parallel bilayer of Bi2Se3 sliding from AbCaB CaBcA to AbCaB AbCaB stacking, anion positions in capital letters, lowest atomic plane first / optB86b-vdW (remark: not checked against measurements; sensitive to the choice of valence shells) / interlayer binding energy (in AbCaB CaBcA stacking): 22.66 meV/Å² / sliding barrier (out of AbCaB CaBcA stacking): 49.16 meV per unit cell / sliding barrier per area (out of AbCaB CaBcA stacking): 3.326 meV/Å² / sliding barrier (out of AbCaB AbCaB stacking): 11.02 meV per unit cell / peak interlayer shear stress (out of AbCaB CaBcA stacking): 635 MPa
bilayer of GaSe-type Ga2SSe (Se-Ga-Ga-S from the bottom) on ZrS2 sliding from AbC AccA to AbC BaaB stacking, stacking written from the bottom layer up, anion sites capitalized, lattice mismatch fully accommodated by strain / DFT-LDA (remark: not checked against measurements; the LDA lacks long-range dispersion) / interlayer binding energy (in AbC AccA stacking): 11.47 meV/Å²
a 3-layer stack of WSi2N4 in AbBcBbA CaAbAaC AcCbCcA stacking, sites lettered from the bottom, anions in capitals / rev-vdW-DF2 (remark: not checked against measurements; this method probably binds layers somewhat too strongly) / interlayer binding energy (per interface): 24.84 meV/Å²
a 6-layer stack of WSe2 in AbA BcB CaC BcB CaC AbA stacking, sites lettered from the bottom, anions in capitals / optB86b-vdW (remark: not checked against measurements; sensitive to the choice of valence shells) / interlayer binding energy (per interface): 24.85 meV/Å²
a bilayer of GaSe-type Ga2SSe (Se-Ga-Ga-S from the bottom) on GaS sliding from AbbA BaaB to AbbA CbbC stacking, sites lettered from the bottom, anions in capitals, strained to a common lattice / DFT-LDA (remark: not checked against measurements; the LDA lacks long-range dispersion) / interlayer binding energy (in AbbA BaaB stacking): 8.62 meV/Å²
bilayer of H-MoSTe (S-Mo-Te from the bottom) sliding from AbA BcB to AbA CaC stacking, anion positions in capital letters, lowest atomic plane first / rev-vdW-DF2 (remark: not checked against measurements; rough, as the gap is nearly or fully closed; sensitive to the choice of valence shells) / interlayer binding energy (in AbA BcB stacking): 24.95 meV/Å² / sliding barrier (out of AbA BcB stacking): 28.95 meV per unit cell / sliding barrier per area (out of AbA BcB stacking): 2.993 meV/Å² / sliding barrier (out of AbA CaC stacking): 10.05 meV per unit cell / peak interlayer shear stress (out of AbA BcB stacking): 703 MPa
a 5-layer stack of WS2 in AbA BcB CbC BcB CbC stacking, sites lettered from the bottom, anions in capitals / rev-vdW-DF2 (remark: not checked against measurements; this method probably binds layers somewhat too strongly) / interlayer binding energy (per interface): 22.79 meV/Å²
SnSSe/SnSe<sub>2</sub> heterobilayer (SnSSe on top, ordered S-Sn-Se from the bottom) under interlayer sliding from AbC AcB to AbC BaC stacking, stacking written from the bottom layer up, anion sites capitalized, lattice mismatch fully accommodated by strain / optB86b-vdW (remark: not checked against measurements; sensitive to the choice of valence shells) / interlayer binding energy (in AbC BaC stacking): 20.88 meV/Å² / sliding barrier (out of AbC BaC stacking): 25.94 meV per unit cell / sliding barrier per area (out of AbC BaC stacking): 2.086 meV/Å² / sliding barrier (out of AbC AcB stacking): 20.26 meV per unit cell / peak interlayer shear stress (out of AbC BaC stacking): 480 MPa
a stack of MoS2, WS2 and WS2 (bottom to top) in AbA CaC AcA stacking, sites lettered from the bottom, anions in capitals, strained to a common lattice / rev-vdW-DF2 (remark: not checked against measurements; this method probably binds layers somewhat too strongly) / interlayer binding energy (per interface): 22.65 meV/Å²
bilayer of GaSe-type GaInS2 (S-Ga-In-S from the bottom) on HfSe2 sliding from AbC AbbA to AbC BccB stacking, stacking written from the bottom layer up, anion sites capitalized, lattice mismatch fully accommodated by strain / DFT-LDA (remark: not checked against measurements; the LDA lacks long-range dispersion) / interlayer binding energy (in AbC AbbA stacking): 11.68 meV/Å²
parallel bilayer BN on the sliding pathway with initial state Ab Bc and final state Ab Ca, -2% equibiaxial strain, bottom-up stacking notation, uppercase anions / optB86b-vdW (remark: not checked against measurements; this method probably binds layers somewhat too strongly) / interlayer binding energy: 24.61 meV/Å² / sliding barrier: 4.03 meV per unit cell / sliding barrier per area: 0.769 meV/Å²
parallel-aligned van der Waals bilayer of MgBr<sub>2</sub> atop GaSe undergoing the AbbA BcA to AbbA CaB sliding transition, stacking written from the bottom layer up, anion sites capitalized, lattice mismatch fully accommodated by strain / optB86b-vdW (remark: not checked against measurements; sensitive to the choice of valence shells) / interlayer binding energy (in AbbA BcA stacking): 16.94 meV/Å² / sliding barrier (out of AbbA BcA stacking): 12.23 meV per unit cell / sliding barrier per area (out of AbbA BcA stacking): 0.983 meV/Å² / sliding barrier (out of AbbA CaB stacking): 11.79 meV per unit cell / peak interlayer shear stress (out of AbbA BcA stacking): 221 MPa